hydrogenated amorphous silicon carbide (SiC:H) with 42% H (modelled as Si40C44H60), reaction Si-CH3 + H2S → Si-SH + CH4 of one molecule with one Si-CH3 bond, at one 1.86 Å bond picked as typical, with the attacked Si bonded to 4 C, and the leaving C to 3 H and 1 Si at angles of 107°, 113° and 114° to the bond
functional: r2SCAN on r2SCAN+rVV10 geometries
remark: not checked against measurements; the glass is a bond-switching model
E(pre-reaction complex) − E(empty glass) − E(free molecule): 0.36 eV

methylated silica glass (SiCOH) with equal numbers of methyl groups and Si atoms (simulation cell Si22C22O33H66), reaction Si-CH3 + H2S → Si-SH + CH4 of one molecule with one Si-CH3 bond, at one 1.84 Å bond picked for a low transition state, with the attacked Si bonded to 3 O and 1 C, and the leaving C to 3 H and 1 Si at angles of 111°, 111° and 112° to the bond
functional: r2SCAN on r2SCAN+rVV10 geometries
remark: not checked against measurements; the glass is a bond-switching model
E(pre-reaction complex) − E(empty glass) − E(free molecule): -0.18 eV

amorphous SiOCN with 11% H (modelled as Si40O40N18C10H14), reaction Si-O + H2S → Si-SH + H-O of one molecule with one Si-O bond, at one 1.61 Å bond picked as typical, with the attacked Si bonded to 2 O, 1 N and 1 C, and the leaving O to 2 Si at an angle of 152° to the bond
functional: PBE0-D3(BJ) on r2SCAN+rVV10 geometries
remark: not checked against measurements; the glass is a bond-switching model
E(pre-reaction complex) − E(empty glass) − E(free molecule): 0.38 eV

vitreous ZrO2, reaction Zr-O + HBr → Zr-Br + H-O of one molecule with one Zr-O bond, at one 1.96 Å bond picked for a low transition state, with the attacked Zr bonded to 6 O, and the leaving O to 2 Zr at an angle of 146° to the bond
functional: rev-vdW-DF2 on r2SCAN+rVV10 geometries
remark: not checked against measurements; a learned potential made the glass; other bonds change too; the search is unsure in glasses with a metal
E(pre-reaction complex) − E(empty glass) − E(free molecule): 1.21 eV

amorphous Si28B24N54C8H10 cell representing SiBCN with 8 at.% H, reaction B-C + CH3OH → B-OCH3 + H-C of one molecule with one B-C bond, at one 1.65 Å bond picked for a low transition state, with the attacked B bonded to 2 N and 1 C, and the leaving C to 3 B and 1 Si at angles of 103°, 113° and 117° to the bond
functional: r2SCAN+rVV10
remark: not checked against measurements; the glass is a bond-switching model; this glass's gap and easiest reactions may be those of defects
E(pre-reaction complex) − E(empty glass) − E(free molecule): -0.74 eV

organosilicate glass (SiCOH) with 25% of the bridging O atoms replaced by CH2 (Si32C16O48H32 supercell), reaction Si-C + CH3OH → Si-OCH3 + H-C of one molecule with one Si-C bond, at one 1.86 Å bond picked as typical, with the attacked Si bonded to 2 O and 2 C, and the leaving C to 2 H and 2 Si at angles of 108°, 110° and 118° to the bond
functional: rev-vdW-DF2 on r2SCAN+rVV10 geometries
remark: not checked against measurements; the glass is a bond-switching model
E(pre-reaction complex) − E(empty glass) − E(free molecule): -0.62 eV

vitreous Si2N2O, reaction Si-N + HCl → Si-Cl + H-N of one molecule with one Si-N bond, at one 1.72 Å bond picked for a low transition state, with the attacked Si bonded to 1 O and 3 N, and the leaving N to 3 Si at angles of 87° and 122° to the bond
functional: rev-vdW-DF2 on r2SCAN+rVV10 geometries
remark: not checked against measurements; a learned potential made the glass
E(pre-reaction complex) − E(empty glass) − E(free molecule): 0.33 eV

amorphous SiO2 containing one OH for every six silicon atoms (simulated as Si36O75H6), reaction Si-O + H2S → Si-SH + H-O of one molecule with one Si-O bond, at one 1.61 Å bond picked as typical, with the attacked Si bonded to 4 O, and the leaving O to 2 Si at an angle of 156° to the bond
functional: r2SCAN+rVV10
remark: not checked against measurements; the glass is a bond-switching model
E(pre-reaction complex) − E(empty glass) − E(free molecule): -0.22 eV